DFT results

crystal  space group  system  theory  remark  result
clean GaN(10-10), with one Al atom in the nearest like top site that isn't bonded to the site  -  reaction Ga(CH3)3(g) → Ga(CH3)2* + CH3* (dissociative adsorption; Ga(CH3)2 goes to the N atom and CH3 to the Ga atom) at two bonded surface atoms (bare Ga and bare N), 1.32 nm² cell  ωB97M-V//r²SCAN+rVV10  not checked against measurements  energy of adsorption before reaction, with negative values for bound states -1.76 eV; energy of the product relative to the separated reactants -2.65 eV
Ga1 P1  -  complex formed by Cd at the Ga position and O at the P position, charge -1, spin 1/2, about C3v symmetry, nucleus: Cd with 1 O at 2.43 Å and 3 P at 2.52 Å, part of the defect, 3.49 Å from the atom with the most spin  r²SCAN on HSE06 geometries  this charge is never the stable one; probably depends on the cell's size  net spin within the atom's Voronoi cell 0.050 electrons
zinc-blende BN  -  Er at the B position  r²SCAN with HSE06 band edges + a polaron self-interaction correction  not converged with the cell's size; the host's gap may be too narrow; 4f levels left out  (0/+1) thermodynamic transition level above the valence band edge 0.59 eV; (0/+1) thermodynamic transition level below the conduction band edge 5.20 eV
homogeneous gas-phase protolytic reaction between B(CH$_3$)$_2$(NH$_2$) and NH$_3$ producing B(CH$_3$)(NH$_2$)$_2$ and CH$_4$  -  -  ωB97X-D3(BJ)  -  r(B–N) for the bond formed in the first product 1.42 Å; MBO of the newly formed B–N bond in product 1 1.39; partial atomic charge (Hirshfeld) on B in product 1 0.18 e; new H–C bond length in the second product 1.10 Å; MBO(H–C) for the new bond in the second product 1.00
As1 Ga1  -  Ir at the Ga position, μ$_{tot}$(q = +1) = 1 μB, μ$_{tot}$(q = 0) = 2 μB  HSE  the spin is unsure; such barriers missed their lab check, and real ones can be far lower  ΔE$_b$ for e⁻ capture (Marcus), initial charge state +1 0.81 eV; Marcus activation energy for hole capture by the defect in charge state 0 0.24 eV
lone Ru adatom on 1.5% biaxially compressed Cu(110)  -  -  transition-state theory on r²SCAN+rVV10  not checked against measurements; the prefactor is assumed, and may be tenfold off  k$_{ex}$ per path, adatom ↔ surface atom (T = 25 °C) 8.5e+06 s⁻¹; k$_{ex}$ per path, adatom ↔ surface atom (T = 100 °C) 1.2e+08 s⁻¹; k$_{ex}$ per path, adatom ↔ surface atom (T = 250 °C) 2.6e+09 s⁻¹; k$_{ex}$ per path, adatom ↔ surface atom (T = 400 °C) 1.4e+10 s⁻¹
freestanding (110)-oriented rutile GeO$_2$ (P42/mnm) film 6 cation layers thick  -  (2×1) slab cell, clean, 2 Sc-for-Ge substitution and 1 V_O per 36 Å² surface unit cell, dopants in the surface cation plane  PBEsol on r²SCAN+rVV10 geometries  not checked against measurements  solution energy (taking up bixbyite Sc2O3 and giving off rutile GeO2) 0.206 eV per Sc; doping-induced change in the vacuum level difference (dopant-side surface minus opposite surface) -0.88 eV
amorphous In-Ga-Zn-O (In:Ga:Zn = 4:1:1)  -  O atom (bonded to 1 In, 1 Ga and 1 Zn; 3.40 Å from the defect) at an O vacancy (charge 0; the missing O was bonded to 4 In; nearest metals In at 2.0 Å, In at 2.1 Å, In at 2.5 Å, In at 2.7 Å and Ga at 3.4 Å)  r²SCAN  such values missed their lab check; a learned potential made the glass  ¹⁷O QCC (C_Q) 5.25 MHz; asymmetry η$_Q$ of the quadrupole coupling tensor 0.70
aqueous cleavage of the Ga-O bond of Ga(OH)2(H2O)-OZn(OH)(H2O)2 (a cluster model of an oxide of In, Ga, Zn or Sn, such as IGZO or ITO) by HF with H3O⁺  -  extra explicit H2O: 3, etchant: 1 mol/L, preassociated, pathway: metal binds incoming ligand first  ωB97M-V/C-PCM//B3LYP-D4  this method missed its lab check; the metal has fewer neighbors than in many solids, so may react far more easily than its film; the metal may hold too few waters; ωB97M-V's barriers on metals are below measured ones; forms with a further bridge, which can be much lower, were left out  largest free energy barrier at 25 °C measured from the reactants or any preceding minimum 56.9 kJ mol⁻¹; log10 of the Eyring rate constant per bond (s⁻¹) at 25 °C and 1 M preassociated etchant 2.8
H$_2$O$_2$* → 2 OH* on O-precovered Ir(111) (9.7 O/nm²)  -  cell cross-section 1.03 nm^2  optB88-vdW//rev-vdW-DF2  not checked against measurements; the layer rearranges into a higher form than its reference, and a lower one may exist; the search may have missed a lower arrangement of the layer  reaction energy with each species adsorbed separately -1.66 eV
IrO2  P42/mnm  Cr migration by the vacancy mechanism, on Ir's site, paired with a vacancy of Ir  PBEsol on r²SCAN geometries  the same calculation in r2SCAN missed its lab check  Q at fixed vacancy concentration 4.33 eV
bilayer of GaSe-type GaInTe2 (Te-Ga-In-Te from the bottom) in AbbA AccA stacking  -  site order: bottom to top, uppercase = anion  LDA  not checked against measurements  ΔE relative to AbbA BaaB stacking 88.23 meV per unit cell; spacing of the atomic planes bounding the van der Waals gap 4.094 Å; ΔV (top vacuum − bottom vacuum) -167.0 mV
hexagonal Al1 C1 Ti2  P6$_3$/mmc, no. 194  $\mathrm{N_{i}}$ migration, along [001], the slowest diffusion direction  r²SCAN + harmonic transition-state theory  not checked against measurements; most of the impurity would be trapped at vacancies, so a measured diffusivity would be lower; reaching this path from the most stable site may cost more  common logarithm of the diffusion constant in m² s⁻¹ at 100 °C -54.2; common logarithm of the diffusion constant in m² s⁻¹ at 400 °C -32.2; common logarithm of the diffusion constant in m² s⁻¹ at 800 °C -22.1; activation energy for diffusion from the Arrhenius slope at 400 °C 3.64 eV; log₁₀[D₀/(m² s⁻¹)] at 400 °C -5.0
TS1 in water for F⁻ breaking the Si-N bond of the silicon nitride model cluster Si(OH)$_3$-NHSiH$_3$  -  2 further explicit waters, etchant at 1 mol/L, associative path; at this point: Si-F forms  ωB97M-V/SMD//B3LYP-D4  -  Wiberg bond index (WBI) for the Si-N bond to the departing group 0.76; IAO charge on the central Si atom 1.87 e; charge of the departing N atom in the intrinsic atomic orbital basis -1.20 e; WBI of the forming Si–F bond 0.19
the reaction CH3CH2I* → CH2CH2I* + H* on Ru(0001) precovered with 9.8 CO per nm²  -  1.02 nm² cell  harmonic transition-state theory on r²SCAN+rVV10//rev-vdW-DF2  the same calculation in rev-vdW-DF2 missed its lab check on clean surfaces' barriers; any barrier to entering the layer is left out; only an estimate, as no saddle converged; further bonds break past the saddle  log10 of the unblocked reaction probability per gas-surface encounter at 300 °C (no blocking by the layer) -0.4
4H-SiC(000-1) with one H on each top C atom, after adsorbing 3.1 HCl per nm²  -  0.98 nm^2 surface supercell  rev-vdW-DF2//r²SCAN+rVV10  a rebuilt layer, which a real surface needn't reach; on the hexagonally stacked one of this polytype's two terraces; r2SCAN+rVV10 missed its lab check on level shifts  vacuum level shift relative to the unmodified surface, referenced to the electrostatic potential deep in the slab 0.85 eV